First-principles data

* Sb4Si3O12 (space group I-43d), (100) surface: r²SCAN+rVV10 E$_{surf}$ 1.09 J/m^2
* (0001) Mg$_{13}$AlTe$_{7}$Se$_{7}$ surface (space group R3): r2SCAN E$_{surf}$ 0.45 J/m^2
* (130) Cu$_{2}$O surface (space group Pbcm): r²SCAN+U+rVV10 (remark: perhaps lowered by a distortion) E$_{surf}$ 0.80 J/m^2
* (11$\bar{2}$1) Pd$_{3}$Ag$_{2}$Au$_{4}$ surface (space group P31m): r2SCAN E$_{surf}$ 1.09 J/m^2
* (100) Ba$_{16}$Ga$_{6}$O surface (space group C2): r2SCAN E$_{surf}$ 0.34 J/m^2
* (0001) Y$_{2}$Cu$_{2}$O$_{2}$(OH)SeS surface (space group R$\bar{3}$m): r²SCAN+D4 E$_{surf}$ 0.23 J/m^2
* (101) YbNiSn surface (space group Pnma), non-spin-polarized: r2SCAN E$_{surf}$ 1.00 J/m^2
* Er4Ir7Ge6 (space group Im-3m), (110) surface: r2SCAN E$_{surf}$ 1.94 J/m^2
* (111) Li$_{2}$Te·2H$_{2}$O surface (space group Cmmm): r²SCAN+rVV10 E$_{surf}$ 0.41 J/m^2
* (01$\bar{1}$5) Pb$_{3}$Ge$_{2}$Se$_{6}$ surface (space group R$\bar{3}$c): r2SCAN E$_{surf}$ 0.21 J/m^2
* ($\bar{1}$21) Al$_{3}$TaO$_{7}$ surface (space group P$\bar{1}$): r2SCAN E$_{surf}$ 0.98 J/m^2
* (011) CuP$_{15}$ surface (space group P2$_{1}$/m): r2SCAN E$_{surf}$ 0.10 J/m^2
* (110) Pb$_{2}$Y$_{2}$O$_{7}$ surface (space group Fd$\bar{3}$m): r2SCAN E$_{surf}$ 1.40 J/m^2
* (110) antiperovskite Mg$_{3}$SbN surface: r2SCAN E$_{surf}$ 1.08 J/m^2
* (101) KAl$_{3}$O$_{5}$ surface (space group P2$_{1}$2$_{1}$2$_{1}$): r2SCAN E$_{surf}$ 1.14 J/m^2
* (11$\bar{2}$0) Ge$_{2}$TeSe surface (space group R3m): r2SCAN E$_{surf}$ 0.32 J/m^2